Computed values

Task: estimate the transition-state theory on HSE06-D3(BJ)//r²SCAN+rVV10 result for the reaction O-Si(OEt)3* → O-Si(OH)(OEt)2* + CH2=CH2 (alkene elimination; following O-H* + Si(OEt)4 → O-Si(OEt)3* + EtOH; the grafted Si is bonded to one O of the surface) on hydroxylated α-cristobalite SiO2(101) with 4.9 single silanols per nm² (1.63 nm² cell) (remark: not checked against measurements).
Answer: log10 k (k in s⁻¹) at 100 °C -15.6, log10 k (k in s⁻¹) at 200 °C -9.6, log10 k (k in s⁻¹) at 300 °C -5.7 and log10 k (k in s⁻¹) at 400 °C -2.9

Q: What does transition-state theory on HSE06-D3(BJ)//r²SCAN+rVV10 with a ωB97M-V cluster correction give for the etch step (*Si)(*SiH)2SiF + HF(g) + NH3(g) → (*Si)(*SiH)SiF2 + *SiH2 + NH3(g) (HF breaking the Si-Si chain bond, with NH3 as the proton's relay) on Si(110) surface with each topmost Si atom bonded to one H atom (1.25 nm² cell) (remark: r2SCAN+rVV10 missed its lab check on barriers)?
A: The base-10 logarithm of the first-order rate constant in s⁻¹ for reaction of the adsorbed reactant at 25 °C is -11.6, the base-10 logarithm of the first-order rate constant in s⁻¹ for reaction of the adsorbed reactant at 250 °C is -1.6 and the base-10 logarithm of the first-order rate constant in s⁻¹ for reaction of the adsorbed reactant at 600 °C is 3.8.